## Mo4NiCuAl10 [Pmmm], neutral Al vacancy (next to 8 Al and 4 Mo), 32-atom cell
PBEsol results
density of states within about 0.4 eV of the Fermi level: 0.633 states/eV per atom
spin polarisation near the Fermi level: -17.00 %
net spin moment of the cell: 2.613 μB
largest spin moment on one atom: 0.588 μB

## rhombohedral Mn3RhTe8 [R-3m, no. 166], 2D form, 1 layer thick
LDA results
work function: 5.05 eV

## tetragonal PtRh2Fe [P4/mmm, no. 123], neutral V_Rh center, supercell of 32 atoms
r2SCAN results
remark: doubtful
net spin moment of the cell: 34.19 μB

## Y2FeCo3 [P63/mmc]
LDA+SOC results
calculated band gap: 0.00 eV